DFT results

DFT (PBEsol) run on K₂TeI₂Br₂ (space group #59) (remark: doubtful) finished: harmonic mean of the directional hole effective masses = 2.753 mₑ
r2SCAN meta-GGA run on CuK₂Rb₃AsP (space group #166), ordered R3̄m structure with 100% unlike-atom pairs (remark: doubtful) finished: harmonic mean of the directional hole effective masses = 1.495 mₑ
r2SCAN+D3(BJ) run on Bi₂Sb₂Te₃S₃ (space group #6) (remark: doubtful: the gap is so narrow that the bands may be inverted) finished: harmonic mean of the directional hole effective masses = 0.171 mₑ
TASK run on RbSeO₂F (space group #11), +1.6% biaxial strain parallel to (001) (remark: doubtful) finished: harmonic mean of the directional hole effective masses = 4.577 mₑ
v2-sregTM run on Cu₂CaTe₂ (space group #164) finished: harmonic mean of the directional hole effective masses = 0.269 mₑ
r2SCAN+rVV10 run on Se₂S (space group #1), -3.6% biaxial (001) strain at constant perpendicular cell length finished: harmonic mean of the directional hole effective masses = 0.856 mₑ, elastic strain energy = 7.985 meV/atom, mean in-plane stress (negative in compression) = -1.232 GPa
SCAN run on Mg₇Se₅Te₂ (space group #160) finished: harmonic mean of the directional hole effective masses = 0.548 mₑ
r2SCAN meta-GGA run on MoHgO₄ (space group #13) finished: harmonic mean of the directional hole effective masses = 1.074 mₑ, median energy of optical excitations = 5.160 eV
optPBE-vdW run on Zn₅STe₄ (space group #82) finished: harmonic mean of the directional hole effective masses = 0.208 mₑ, median energy of optical excitations = 4.254 eV
r2SCAN meta-GGA run on BaS6 (space group C2/c) finished: harmonic mean of the directional hole effective masses = 0.793 mₑ
mBEEF run on SiP2O6F2 (space group P-3) finished: harmonic mean of the directional hole effective masses = 2.717 mₑ
DFT (PBEsol) run on La₇O₅F₁₁ (space group #5) (remark: doubtful) finished: harmonic mean of the directional hole effective masses = 4.963 mₑ
DFT-LDA run on TiSHCl (space group #160) finished: harmonic mean of the directional hole effective masses = 1.107 mₑ
MS1 run on CsInCdCl6 (space group P312) (remark: doubtful) finished: harmonic mean of the directional hole effective masses = 5.508 mₑ
BLYP run on HfTi3O8 (space group Immm) finished: harmonic mean of the directional hole effective masses = 2.572 mₑ
r2SCAN meta-GGA run on Ba2HfZrF12 (space group C222) (remark: doubtful) finished: harmonic mean of the directional hole effective masses = 1.880 mₑ